First-principles data

HgCu2SiS2Se2 (Fmm2, No. 42)
functional: DFT (PBEsol)
mean electron effective mass: 0.10 m_e

NaGaGeSeS3 (P1, No. 1)
functional: r2SCAN meta-GGA
mean electron effective mass: 0.46 m_e